First-principles data

At the r²SCAN+rVV10 level, polar o-ZrO2 with 6.25% of the cations replaced by Lu and 1.56% of the O sites left vacant as compensation (epitaxial constraint: polar phase (001), biaxial strain +2%, orientation of lowest energy for this phase, 1 SQS, Zr30Lu2O63) shows an average AIM (Bader) charge of Lu of 2.21 e, an average AIM (Bader) charge of Zr of 2.69 e and an average AIM (Bader) charge of O of -1.35 e.